Simulation summary

We ran optB88-vdW//rev-vdW-DF2 on cyclo[CH2CH2CH2CH2CH2CH](ads) on Ir(100) (remark: the same calculation in rev-vdW-DF2 missed its lab check) and found that its formation energy (against CH4(g) and H2(g)) is 3.38 eV.
We ran r2SCAN-D4/SMD//B3LYP-D4 on aqueous Ti-O scission with F⁻ as the etching species (Ti(OH)F2-OTi(OH)3 cluster for TiO2) (3 additional explicit waters, etchant concentration 1 mol/L, via initial coordination of the entering group to the metal) (remark: this method missed its lab check; includes the metal's uptake of water; the metal may hold too few waters; forms with a further bridge, which can be much lower, were left out) and found that its Gibbs energy of the reactant complex relative to the separated reactants (25 °C) is -33.0 kJ/mol, its Gibbs energy of the first transition state relative to the separated reactants (Ti-F forms and H transfer, 25 °C) is -0.9 kJ/mol, its Gibbs energy of the first intermediate relative to the separated reactants (with the bond whole and a new group other than water on the metal, 25 °C) is -48.0 kJ/mol, its Gibbs energy of the second transition state relative to the separated reactants (H transfer, 25 °C) is -18.6 kJ/mol, its Gibbs energy of the second intermediate relative to the separated reactants (with the bond whole and a new group other than water on the metal, 25 °C) is -42.2 kJ/mol and its Gibbs energy of the product complex relative to the separated reactants (25 °C) is -24.2 kJ/mol.
When the lanthanum-fluorine pair (La_Hf–F_O) in zircon-type HfO4Si (charge 0, atom: Hf with 7 O at 2.06 to 2.34 Å and 1 F at 2.43 Å, 2.4 Å from the defect) is calculated with HSE06 ΔSCF on r2SCAN geometries (remark: such values missed their lab check, which had only other elements; the frozen core may make Hf's shifts 10 to 20% too large), the core-level Hf 4f binding-energy shift (relative to the perfect crystal) is 0.34 eV.
When an O vacancy near the interface of amorphous La2O3 on amorphous HfO2 (1.3 Å into the amorphous HfO2 from interface 1, at a site bonded to 3 Hf + 1 La) is calculated with HSE (remark: one site in one model; the glass itself may hold the carrier; not converged with the cell's size; this method missed its lab check; includes rebonding), the mass-weighted displacement ΔQ between the charge states (0/-2) is 19.9 amu^½ Å.
We ran LAK on r2SCAN geometries on an O atom (bonded to 2 In and 2 Zn; to 3 In and 1 Zn without the defect; 3.90 Å from the defect) at interstitial H (charge +1; as a hydroxyl; nearest metals Zn at 2.2 Å, Zn at 2.4 Å, Zn at 2.4 Å, Zn at 2.5 Å and Zn at 3.2 Å) in amorphous indium gallium zinc oxide with an atomic ratio of In:Ga:Zn = 2:1:3 (remark: such values missed their lab check; a learned potential made the glass; includes a lasting rearrangement of the glass) and found that its quadrupole coupling C_Q of ¹⁷O is 1.27 MHz.
We ran HSE on one O atom replacing C in the vicinity of the SiO2/4H-SiC(11-20) interface (depth 2.5 Å in 4H-SiC, interface 1) (remark: one site in one model; one charge is only metastable; this method missed its lab check) and found that its transition level above valence band of 4H-SiC (+2/+1) is -0.02 eV.
We ran r²SCAN on substitutional magnesium in C [Fd-3m, no. 227] (total magnetic moment 3 μB for q = +1 and 2 μB for q = 0) and found that its mass-weighted displacement ΔQ between the charge states (+1/0) is 0.33 amu^½ Å and its largest displacement of an atom between the charge states (+1/0) is 0.04 Å.
When vacancy-mediated platinum diffusion in CTa2 [P-3m1, no. 164] (substituting for Ta, as a complex with a vacant Ta site) is calculated with optB86b-vdW on r2SCAN geometries (remark: the same calculation in r2SCAN missed its lab check), the activation energy of diffusion at a fixed vacancy concentration is 1.77 eV.
When the gas-phase ligand exchange NbH3Cl2 + AlH3 → NbH4Cl + AlH2Cl is calculated with PW6B95-D3(BJ)//ωB97X-D3(BJ) (remark: not checked against measurements), the reaction enthalpy at 298 K is 48.8 kJ/mol.
We ran PBEsol on rescaled r2SCAN geometries on Cl trapped at a vacancy of Ti in TiAl [P4/mmm] (Cl next to 4 Ti and 4 Al, one Al atom moved from its own site to a site of Ti, including the vacancy's formation, Cl taken from Cl2 gas, removed Ti referred to the pure element) (remark: not checked against measurements; run without spin, though r2SCAN would give the crystal moments) and found that its solution energy (without zero-point energy) is 1.07 eV and its solution energy (with zero-point energy from r2SCAN) is 1.09 eV.
When the elementary step CO2* → CO* + O* on Si-terminated WSi2(112) (tetragonal phase) at an initial O* coverage of 12.9 nm⁻² (periodic surface cell of 1.24 square nanometres) is calculated with rev-vdW-DF2 (remark: not checked against measurements; the surface itself rearranges; the layer rearranges into a higher form than its reference, and a lower one may exist; may include a further rebuilding of the surface), the reaction energy (each species adsorbed separately) is -0.54 eV.
We ran r2SCAN+rVV10 on the band of the Si-O stretch of OH bonded to Si (mixed with the bend of OH bonded to Si; motion of the slab's own bonds; the lower in wavenumber of 2 such; one mode per cell) at the reacting site after the step O-HfCl3* + iPrOH → O-HfCl2(OiPr)* + HCl (earlier: HfCl4 binds at O-H and loses Cl as HCl) on low-cristobalite SiO2(101) (single-silanol coverage: 4.9 nm⁻²) (slab model with a cell area of 1.6 nm²) (remark: the product may have lower forms) and found that its mean length of the stretching bonds is 1.622 Å, its Cartesian force constant between the bond's two atoms (along the bond) is 27.1 eV/Å² and its share of the named motion in the band is 57 %.
When the molybdenum interstitial in rhombohedral BaO3Ti [R3m, no. 160] is calculated with r2SCAN with HSE06 band edges (remark: a lower state may be missing; less sure for a partly filled d or f shell; an unsure finite-size correction; a charge may not be stable; the host's gap is unsure; the guest may have taken a host atom's site), the transition level above valence band (+4/+3) is 2.66 eV and the transition level below conduction band (+4/+3) is 1.29 eV.
When the reaction I* + H* → HI(g) (recombinative desorption) at neighbouring atoms of two dimers in one row (Ge-I and Ge-H) on otherwise H-covered Ge(001)-2×1 (2.56 nm² cell) is calculated with RPBE//r2SCAN+rVV10 (remark: r2SCAN+rVV10 missed its lab check on barriers; no saddle was found), the activation barrier is 1.89 eV.
We ran rev-vdW-DF2 on r2SCAN+rVV10 geometries on the reaction Ti-O + CH3OH → Ti-OCH3 + H-O of one molecule with one Ti-O bond in TiO2 glass (local geometry of one site selected for a low transition state: Ti–O 1.84 Å, Ti–O–Ti 101°, 6 O nearest neighbours at the attacked Ti, 2 Ti at the leaving O) (remark: barely checked against measurements; a learned potential made the glass; other bonds change too; probably about 0.2 eV too low, to judge by coupled cluster on molecules; the search is unsure in glasses with a metal) and found that its activation barrier (from the molecule's lowest state beside the bond) is 0.30 eV.
We ran HSE on the nitrogen-hafnium pair (N_O–Hf_Al) in sapphire (Al2O3) (charge +1, spin 1/2, about C1 symmetry, nucleus: Al with 5 O at 1.86 to 2.00 Å and 1 N at 1.91 Å, 1.91 Å from the atom with the most spin) (remark: the isotropic part lacks core polarization) and found that its principal ²⁷Al hyperfine value (smallest in size) is -17.0 MHz, its principal ²⁷Al hyperfine value (middle in size) is -20.8 MHz and its principal ²⁷Al hyperfine value (largest in size) is -21.0 MHz.
When one impact of a neutral 25 eV Ar atom on m-HfO2(-111) fluorinated to 18.3 F atoms/nm² (55° from the surface normal, b = 1.85 Å from F (1.2 Å above the top) and b = 0.91 Å from F (0.9 Å above the top), T_slab = 0 K, depth below the uppermost host atom, negative above) is calculated with r2SCAN molecular dynamics (remark: the total energy wasn't well conserved; one trajectory, not a mean), the kinetic energy of the slab (at 36.8 fs) is 0.32 eV, the kinetic energy of the slab (at 42.9 fs) is 0.86 eV, the kinetic energy of the slab (at 57.5 fs) is 6.02 eV, the kinetic energy of the slab (at 66.9 fs) is 6.35 eV, the kinetic energy of the slab (at 80.7 fs) is 13.24 eV and the kinetic energy of the slab (at 130.1 fs) is 8.09 eV.
When the argon interstitial in alpha-Ga2O3 is calculated with r2SCAN with HSE06 band edges (remark: the carriers may be the host's own; a lower state may be missing; the guest may have taken a host atom's site), the highest stable charge is 4 e.
When near-interface V_Ge in a SiO2/Si0.75Ge0.25(110) stack (Si0.75Ge0.25 strained to the Si lattice) (d = 2.8 Å from interface 1 into Si0.75Ge0.25, NN: 4 Si) is calculated with TASK (remark: one site in one model; a metastable level in HSE06; a nearby site is lower; a lower state of another sort isn't counted; the same calculation in HSE06 missed its lab check), the transition level above valence band of Si0.75Ge0.25 (-1/-2) is 0.76 eV.
When the hydrogen-silicon pair (H_i–Si_N) in β-N4Si3 [P6_3/m, no. 176] (on N bonded to 3 Si at 1.74 Å on average, magnetization 1 μB per cell at charge +1 and 0 μB per cell at charge 0) is calculated with r²SCAN (remark: one charge is never the lowest (negative U); such values missed their lab check), the relaxation energy (charge +1, from the geometry of charge 0) is 1.01 eV, the Huang Rhys factor (charge +1, from the geometry of charge 0) is 21, the effective phonon energy (charge +1, along the +1/0 configuration coordinate) is 42 meV, the relaxation energy (charge 0, from the geometry of charge +1) is 1.37 eV, the Huang Rhys factor (charge 0, from the geometry of charge +1) is 27 and the effective phonon energy (charge 0, along the +1/0 configuration coordinate) is 45 meV.
We ran PBEsol on HSE06 geometries on the yttrium-scandium pair (Y_Zr–Sc_Zr) in baddeleyite (O2Zr) (charge -1, spin 1/2, about C1 symmetry, nucleus: Zr with 7 O at 2.06 to 2.29 Å, 4.88 Å from the atom with the most spin) (remark: this charge is never the stable one; the isotropic part is numerically unsure by about 3 MHz; the isotropic part lacks core polarization) and found that its isotropic ⁹¹Zr hyperfine coupling a is -0.66 MHz.
When polar orthorhombic (Pca21) ZrO2 with Sn on 6.25% of the cation sites ((001) film, 0% epitaxial strain, one Zr30Sn2O64 SQS supercell) is calculated with r2SCAN+rVV10, the volume per cation site is 33.90 Å³, the mean polar displacement of the anions from their fluorite sites is 0.278 Å and the mean in-plane stress (positive if tensile) is 0.0 GPa.
We ran HSE06 on r2SCAN geometries on an O atom (bonded to 1 In and 2 Zn at 1.88 to 2.12 Å) in amorphous indium gallium zinc oxide with an atomic ratio of In:Ga:Zn = 5:1:6 (pristine, quenched model 6) (remark: such values missed their lab check; a learned potential made the glass) and found that its quadrupole coupling C_Q of ¹⁷O is 3.66 MHz.
When the recoil ejection of TiO2 from the surface of TiN (100) (bare starting surface, added oxygen coverage 5.6 nm⁻²) (whole-group outward normal kick of TiO2 (shared ligands counted), surface bonds 2 Ti-N + 2 O-Ti, Ti depth 1.04 Å below the highest atom, 0.71 nm² cell at 0 K) is calculated with r2SCAN+rVV10 on r2SCAN geometries (remark: not checked against measurements), the frozen-atom removal energy (to take neutral TiO2 far away with every atom frozen) is 12.21 eV.